Calculated properties

Experiment gives ZnGeP2 (I-42d) a static permittivity of 11.48 (chalcopyrite). At the r2SCAN level, chalcopyrite zinc germanium phosphide shows a low-frequency dielectric constant of 12.2.
At the PBEsol level, Ca2WS5 (C2) (remark: doubtful) shows a low-frequency dielectric constant of 15.1.
According to r2SCAN+D3(BJ), tetragonal AsCa4ClSSe (I-4m2) has a low-frequency dielectric constant of 11.5.
At the r2SCAN+D3(BJ)-ATM level, tetragonal AsO5Ta (P4/n) shows a low-frequency dielectric constant of 14.7.
According to r2SCAN, rhombohedral Lu6O12W (R-3) has a low-frequency dielectric constant of 23.7.
At the PBEsol level, monoclinic F2SeTeY2 (C2/m) (remark: doubtful) shows a low-frequency dielectric constant of 20.5.
According to r2SCAN, rhombohedral Co4P4SSe3 (R3) has a low-frequency dielectric constant of 22.7.
At the r2SCAN level, trigonal HfO6Pd2 (P-31m) shows a low-frequency dielectric constant of 20.6.
At the PBEsol level, monoclinic Br3CaIK2 (Cm) (+2% uniaxial strain along [010]) shows a low-frequency dielectric constant of 7.9.
Experimentally, unstrained SiC (6H, P63mc) has a static permittivity of 9.66 (300 K). At the PBEsol level, moissanite-6H (silicon carbide) (+1% biaxial strain in the (10-10) plane, other dimensions held) shows a low-frequency dielectric constant of 10.7.
At the PBEsol level, hexagonal AlGaInN3 (P6_3mc) (remark: doubtful) shows a low-frequency dielectric constant of 11.1.
At the PBEsol level, MgCdZn2O4 (I-4m2) shows a low-frequency dielectric constant of 41.5.
According to r2SCAN, rhombohedral F3Li3MoO3 (R3) (at 3 GPa) has a low-frequency dielectric constant of 8.9.
According to r2SCAN, tetragonal LiNaRaSe4Sn (I-4) (+3.6% uniaxial strain along [001], other dimensions held) has a low-frequency dielectric constant of 9.9.
According to r2SCAN, Rb4HFBr2 (P2/m) has a low-frequency dielectric constant of 6.4.
According to r2SCAN, monoclinic O5Sc2Sr2 (C2/m) has a low-frequency dielectric constant of 13.4.
According to r2SCAN, orthorhombic Ga2GeO4 (Ama2) (+1% biaxial strain in the (010) plane) has a low-frequency dielectric constant of 9.1.
At the PBEsol level, TlSnGaF6 (P3) shows a low-frequency dielectric constant of 20.9.
According to SG4, orthorhombic barium tetrafluorostannate (BaSnF4) (Amm2) has a low-frequency dielectric constant of 11.2.
According to PBEsol, monoclinic AlGaIn2P4 (Cm) (remark: doubtful) has a low-frequency dielectric constant of 12.8.
In the lab, SiO2 (amorphous, fused quartz) at ambient pressure shows a static permittivity of 3.9 (at 1 MHz). At the AM05 level, pyrite-type SiO2 (Pa-3) (at 1.5 GPa) shows a low-frequency dielectric constant of 14.4.
At the r2SCAN level, rhombohedral Mg3MoO6 (R3) shows a low-frequency dielectric constant of 17.2.
At the PBEsol level, tetragonal BrInO4Sb2 (P4/mmm) shows a low-frequency dielectric constant of 28.0.
According to PBEsol, rhombohedral K2LiSb (R3m) (remark: doubtful) has a low-frequency dielectric constant of 11.9.